According to PBEsol+DMFT, PtFe3 (space group No. 166) has a calculated band gap of 0.00 eV. At the PBEsol+DMFT level, MnFe2Ni (space group No. 139) (+2% biaxial strain parallel to (001), zero out-of-plane strain) shows a calculated band gap of 0.00 eV. At the DD-RSH-CAM level, RaIn2H6 (space group No. 160) shows a calculated band gap of 3.71 eV. At the DFT-r2SCAN level, Sc2N (space group No. 186) shows a calculated band gap of 0.00 eV. At the BEEF-vdW level, CoNi3Si8 (space group No. 221) (-2.25% [110] uniaxial strain, lateral dimensions fixed) shows a calculated band gap of 0.00 eV. According to DFT-PBEsol, BeSe (space group No. 136) has a calculated band gap of 2.73 eV. In experiments on BeSe (adamantine, F-43m), the band gap is 4.3 eV (300 K). According to HSE12, TaCdAg (space group P4/nmm) has a calculated band gap of 0.00 eV. At the sX-LDA level, PbSe2 (space group I4/mcm) (-0.75% uniaxial strain along [100]) shows a calculated band gap of 0.00 eV.